ZrSi2(010) [Cmcm] on top of CaS(100) [Fm-3m]; r2SCAN+rVV10 (remark: this method failed a lab check: work of separation); work of interfacial separation 0.955 J/m²